At the ωB97X-D3(BJ) level, gaseous InBr3(CO) (name: tribromo(carbonyl)indium) shows a q$_{Hirshfeld}$(In) of 0.49 e, a Hirshfeld charge on each Br atom of -0.21 e and a charge on the carbonyl ligand from Hirshfeld population analysis of 0.15 e. According to ωB97X-D3(BJ), gaseous InF3(NHMe2)⁺ (doublet, in loosely held pieces, cation of: (dimethylamine)trifluoroindium) has a q$_{Hirshfeld}$(In) of 1.05 e, a lowest Hirshfeld (stockholder) charge at any one fluorine centre of -0.30 e, a highest q$_{Hirshfeld}$ among the F atoms of -0.29 e, a Hirshfeld spin on In of 0.00 and a Hirshfeld ρ$_s$ per F atom of 0.00. At the ωB97X-D3(BJ) level, gaseous InCl2(NMe2)⁺ (doublet, cation of: dichloro(dimethylamido)indium) shows a q$_{Hirshfeld}$(In) of 0.81 e, a Hirshfeld charge on each Cl atom of -0.12 e, a Hirshfeld (stockholder) charge on the dimethylamido moiety of 0.44 e, a Hirshfeld spin on In of 0.03, a Hirshfeld ρ$_s$ per Cl atom of 0.00 and a Hirshfeld spin on the dimethylamide ligand of 0.97. At the ωB97X-D3(BJ) level, gaseous InCl3(OH2)⁺ (doublet, cation of: aquatrichloroindium) shows a q$_{Hirshfeld}$(In) of 0.74 e, a lowest Hirshfeld (stockholder) charge at any one chlorine centre of -0.12 e, a highest q$_{Hirshfeld}$ among the Cl atoms of 0.04 e, a Hirshfeld charge on the aqua ligand of 0.31 e, a Hirshfeld spin on In of 0.01 and a min. Hirshfeld spin on one Cl atom of 0.00.